First-principles data

* titanium tin selenide TiSnSe4 (C2/m): PW91 theoretical band gap 0.00 eV
* Bi2Sb2Se3Te3 (Pm): PBE+D3(BJ) volume 29.6 A^3/atom
* Sb, (0001) surface slab, ~11 Å thick: PBEsol (remark: doubtful) electronic density of states near the Fermi level (within about 0.2 eV) 0.074 states/eV per atom
* hafnium nitride HfN (I4/mmm), neutral N vacancy (V_N), (001)-oriented, in-plane biaxial strain of +0.75%, supercell size 32 atoms: PBE average outward displacement of the defect's nearest neighbors -0.011 Å, maximum host-atom displacement 0.033 Å
* ordered Si0.125Ge0.875 (Cm): GFN1-xTB (tight binding) electronic density of states near the Fermi level (within about 0.4 eV) 0.088 states/eV per atom
* hafnium zirconium nitride HfZr2N3 (Immm), C replacing N (C_N) (site 1 of 2), 6.67% C doping: PBE (remark: doubtful: the k-mesh, or the interpolation on it, may be too coarse) electronic density of states near the Fermi level (within about 0.4 eV) 0.323 states/eV per atom
* gallium aluminum arsenide GaAl5As6 (Cm): PET-OMat-S (machine-learned potential) volume 23.6 A^3/atom
* Ga3PAsSb (P3m1): PBEsol (remark: doubtful) single-crystal elastic constant C44 34.11 GPa, Poisson's ratio (Voigt–Reuss–Hill average) 0.264, Vickers hardness (empirical model) 5.546 GPa, polycrystalline longitudinal sound velocity 4.736 km s⁻¹, transverse acoustic velocity vT in polycrystalline form 2.683 km s⁻¹, Debye temperature from elastic constants 309.2 K
* In4Al2As3N3 (Cm): PBE average distance from N to its 2 nearest neighbors 2.016 Å, average distance from As to its 2 nearest neighbors 2.506 Å
* ZrO2, (100) film, about 8 Å thick, with Se for the outermost O: PBE (remark: doubtful: the cells may differ in a second way, such as a distortion that only some of them made, so their differences needn't come from the stated change) electron affinity 4.62 eV
* FeB-type LaSi, (010)-oriented surface, 5.9 Å thick: r2SCAN electronic density of states near the Fermi level (within about 0.2 eV) 0.983 states/eV per atom
* magnesium cadmium zinc oxide MgCd2Zn3O6 (C2): PBE+D4 hole eff. mass (directional harmonic avg.) 0.378 m0